Simulation summary

## LaNb4O6 in P4/mmm
r2SCAN meta-GGA results
main component V_zz of the EFG tensor at La: 0.58 ×10²¹ V/m²
EFG asymmetry (La): 0.00
magnitude of e²qQ/h at the La site: 2.88 MHz
La NQR frequency ν_NQR (highest line): 0.618 MHz

## Zr2Fe3Co in R-3m
r2SCAN meta-GGA results
main component V_zz of the EFG tensor at Zr: -1.02 ×10²¹ V/m²
EFG asymmetry (Zr): 0.00
magnitude of e²qQ/h at the Zr site: 4.36 MHz
Zr NQR frequency ν_NQR (highest line): 1.31 MHz
main component V_zz of the EFG tensor at Fe: -3.91 ×10²¹ V/m²
EFG asymmetry (Fe): 0.12

## CeFe2Ge2 in I4/mmm
r2SCAN meta-GGA results
main component V_zz of the EFG tensor at Fe: -1.03 ×10²¹ V/m²
EFG asymmetry (Fe): 0.00
main component V_zz of the EFG tensor at Ge: 8.92 ×10²¹ V/m²
EFG asymmetry (Ge): 0.00
magnitude of e²qQ/h at the Ge site: 42.3 MHz
Ge NQR frequency ν_NQR (highest line): 7.04 MHz

## ZrSi2-type LuGe2
r2SCAN meta-GGA results
main component V_zz of the EFG tensor at Lu: -4.07 ×10²¹ V/m²
EFG asymmetry (Lu): 0.59
magnitude of e²qQ/h at the Lu site: 343 MHz
Lu NQR frequency ν_NQR (highest line): 70.9 MHz

## Cs4LaAc3S8 in R-3m
r2SCAN+rVV10 results
main component V_zz of the EFG tensor at La: 5.92 ×10²¹ V/m²
EFG asymmetry (La): 0.00
magnitude of e²qQ/h at the La site: 29.5 MHz
La NQR frequency ν_NQR (highest line): 6.32 MHz
main component V_zz of the EFG tensor at Ac: 16.4 ×10²¹ V/m²
EFG asymmetry (Ac): 0.17

## NiPd6In5 in Immm
r2SCAN meta-GGA results
main component V_zz of the EFG tensor at Ni: -3.81 ×10²¹ V/m²
EFG asymmetry (Ni): 0.58
magnitude of e²qQ/h at the Ni site: 14.9 MHz
Ni NQR frequency ν_NQR (highest line): 7.88 MHz

## C6H19N4O7P in P2_1
r2SCAN+rVV10 results
main component V_zz of the EFG tensor at P: 4.36 ×10²¹ V/m²
EFG asymmetry (P): 0.84

## La2Mg4RuIr in Amm2
r2SCAN meta-GGA results
main component V_zz of the EFG tensor at Ru: 12.4 ×10²¹ V/m²
EFG asymmetry (Ru): 0.34
magnitude of e²qQ/h at the Ru site: 138 MHz
Ru NQR frequency ν_NQR (highest line): 40.6 MHz

## Zr6CON in P4_2nm
r2SCAN meta-GGA results
main component V_zz of the EFG tensor at C: 0.58 ×10²¹ V/m²
EFG asymmetry (C): 0.53
main component V_zz of the EFG tensor at O: 0.41 ×10²¹ V/m²
EFG asymmetry (O): 0.36
magnitude of e²qQ/h at the O site: 0.251 MHz
O NQR frequency ν_NQR (highest line): 0.073 MHz

## CrSiO2 in P2/c
r2SCAN+U results
main component V_zz of the EFG tensor at Cr: 0.46 ×10²¹ V/m²
EFG asymmetry (Cr): 0.50
magnitude of e²qQ/h at the Cr site: 1.68 MHz
Cr NQR frequency ν_NQR (highest line): 0.874 MHz
main component V_zz of the EFG tensor at Si: 3.91 ×10²¹ V/m²
EFG asymmetry (Si): 0.32

## CaZr2Ir2 in I4/mmm
r2SCAN meta-GGA results
main component V_zz of the EFG tensor at Ca: 1.52 ×10²¹ V/m²
EFG asymmetry (Ca): 0.00
magnitude of e²qQ/h at the Ca site: 1.50 MHz
Ca NQR frequency ν_NQR (highest line): 0.321 MHz
main component V_zz of the EFG tensor at Zr: 7.48 ×10²¹ V/m²
EFG asymmetry (Zr): 0.00

## Mg6Ir5In in Cmmm
r2SCAN meta-GGA results
main component V_zz of the EFG tensor at In: 6.11 ×10²¹ V/m²
EFG asymmetry (In): 0.18
magnitude of e²qQ/h at the In site: 114 MHz
In NQR frequency ν_NQR (highest line): 19.0 MHz